compound  space group  theory  D(E) averaged from about 0.4 eV below to about 0.4 eV above E_F [states/eV per atom]  spin polarization ratio near the Fermi energy [%]  highest spin moment of any atom [μB]
Fe5GaSn2  P4/mmm  r²SCAN  0.639  -53.96  2.931